Crystal & Symmetry & Case & Theory & Remark & Result \\
\hline
Al4P3As & R3m & Ge substituting for P (site 2 of 3), 1 in 12 & LDA & doubtful: the moment doesn't fit the electron count, so bands are partly filled on this k-mesh & total spin moment per cell 0.556 μB; largest on-site spin moment 0.228 μB \\
CsAuO & I4/mmm & F substituting for O, 25% F & r²SCAN+D3(BJ)-ATM & - & total spin moment per cell 1 μB; largest on-site spin moment 0.163 μB \\
ordered In0.5Ga0.5N & P3m1 & neutral vacant N site (site 3 of 6), 36-atom host supercell & PBE & doubtful & total spin moment per cell 0.003 μB; largest on-site spin moment 0.000 μB \\
ordered Sc0.25In0.25Al0.5N & I-4 & Cd atom occupying an Al lattice site (site 1 of 2), 25% Cd doping, -1% biaxial strain in the (001) plane & PBE & - & total spin moment per cell 1 μB; largest on-site spin moment 0.157 μB \\
triclinic RuP4 & - & neutral antisite Ru on the P sublattice (site 1 of 6), 30-atom host supercell & r2SCAN & - & total spin moment per cell 1 μB; largest on-site spin moment 0.474 μB \\
HfZrO4 & P-4m2 & neutral Hf vacancy, 24-atom cell & PBEsol & - & total spin moment per cell 4 μB; largest on-site spin moment 0.756 μB \\
ZnO & I4/mmm & N substituting for O, under -0.8% of biaxial strain in the (001) plane, 1 in 16 & PBEsol & doubtful: the moment doesn't fit the electron count, so bands are partly filled on this k-mesh & total spin moment per cell 0.708 μB; largest on-site spin moment 0.089 μB \\
ordered TlGaSe1.5Te0.5 & P3m1 & Hg atom occupying a Tl lattice site (next to 3 Se and 1 Tl), 1/8 substitution & PBE+D3+U & doubtful & total spin moment per cell 0.000 μB; largest on-site spin moment 0.000 μB \\
wurtzite CdS & P63mc & Bi substituting for S, 1 in 18 & AM05 & - & total spin moment per cell 0.914 μB; largest on-site spin moment 0.171 μB \\
ordered Mg0.8Zn0.2O & R-3m & N atom occupying an O lattice site (site 3 of 3), 1/20 substitution & LDA & - & total spin moment per cell 1 μB; largest on-site spin moment 0.595 μB \\
4H-Ge & P6_3/mmc & neutral Ge self-interstitial, 32-atom host supercell & PBEsol & - & total spin moment per cell 0.033 μB; largest on-site spin moment 0.005 μB \\
ordered Hg0.5Zn0.5S0.5Se0.5 & P3m1 & Sb atom occupying a Se lattice site, 1/9 substitution & PBE0 & doubtful & total spin moment per cell 1.001 μB \\
In2Ga3YN6 & P3m1 & C substituting for N (site 1 of 6), 16.7% C & PBEsol & doubtful & total spin moment per cell 0.210 μB; largest on-site spin moment 0.095 μB \\
gallium aluminum arsenide (GaAl2As3) & P3m1 & neutral vacant As site (next to 3 Al and 1 Ga), in-plane biaxial strain of +1%, (0001) orientation (pseudocubic {111}), 54-atom simulation cell & LDA & doubtful & total spin moment per cell 0.247 μB; largest on-site spin moment 0.035 μB \\
TiO2 & C2221 & F substituting for O (site 3 of 3), 1 in 24 & WC & doubtful & total spin moment per cell 0.397 μB; largest on-site spin moment 0.086 μB \\
In2AsSb & P3m1 & Sn substituting for Sb (site 1 of 3), 1 in 9 & r2SCAN & doubtful & total spin moment per cell 0.337 μB; largest on-site spin moment 0.032 μB \\
alpha-quartz SiO2 & P3121 & Sb substituting for Si, 11.1% Sb & PBEsol & - & total spin moment per cell 1 μB; largest on-site spin moment 0.216 μB \\
ScInN2 & R-3m & Ti substituting for In, under +1.6% of biaxial strain in the (0001) plane ({111} on the underlying cubic axes), 14.3% Ti & PBEsol & doubtful & total spin moment per cell 0.380 μB; largest on-site spin moment 0.169 μB \\
otavite (CdCO3) & R-3c & B substituting for C, 25% B & HSE06 & doubtful & total spin moment per cell 1 μB \\
zirconium oxide (ZrO2) & Ccce & Nb atom occupying a Zr lattice site, 1-in-8 doping, with +1.5% equibiaxial strain parallel to (110) & WC & - & total spin moment per cell 1 μB; largest on-site spin moment 0.760 μB \\
ScTaO4 & C2/c & neutral Sc vacancy, 24-atom cell & PBE & doubtful & total spin moment per cell 3 μB; largest on-site spin moment 0.530 μB \\
ordered In0.5Ga0.5P0.5As0.5 & R3m & Ge atom occupying an In lattice site, 1/7 substitution & TASK & doubtful: the moment doesn't fit the electron count, so bands are partly filled on this k-mesh & total spin moment per cell 0.557 μB; largest on-site spin moment 0.069 μB \\
GaSBr & Pmmn & Se atom occupying a Br lattice site, 1/8 substitution & PBE+D3(BJ) & - & total spin moment per cell 1 μB; largest on-site spin moment 0.318 μB \\
ordered Al0.75Ga0.25N & Pm-3m & Ti atom occupying a Ga lattice site, 1/4 substitution & LDA & - & total spin moment per cell 1 μB; largest on-site spin moment 0.898 μB \\